[PBEsol] SrAcAlO4 [I4mm]: piezoelectric coefficient e33 along the direction of its maximum = 1.85 C/m², largest d33 over all crystal orientations = 14.2 pC/N, maximum piezoelectric voltage constant g33 = 77.7 mV m/N, highest piezoelectric charge constant in shear = 15.1 pC/N, hydrostatic charge constant (dh) = 3.5 pC/N, max. k_t² = 9.3 %
[r²SCAN+rVV10] RbGeI3 [No. 9]: piezoelectric coefficient e33 along the direction of its maximum = 0.97 C/m², largest d33 over all crystal orientations = 109.8 pC/N, maximum piezoelectric voltage constant g33 = 520.3 mV m/N, highest piezoelectric charge constant in shear = 124.6 pC/N, hydrostatic charge constant (dh) = 60.6 pC/N, max. k_t² = 38.0 %
[r²SCAN+rVV10] SrGeP2Se6 [No. 4]: piezoelectric coefficient e33 along the direction of its maximum = 0.29 C/m², largest d33 over all crystal orientations = 5.4 pC/N, maximum piezoelectric voltage constant g33 = 53.1 mV m/N, highest piezoelectric charge constant in shear = 9.6 pC/N, hydrostatic charge constant (dh) = 7.2 pC/N, max. k_t² = 1.6 %
[PBEsol] NaBaOsH7 [No. 20]: piezoelectric coefficient e33 along the direction of its maximum = 0.41 C/m², hydrostatic charge constant (dh) = 0.0 pC/N, max. k_t² = 4.4 %, largest thin-film transverse piezoelectric coefficient e31,f = 0.77 C/m²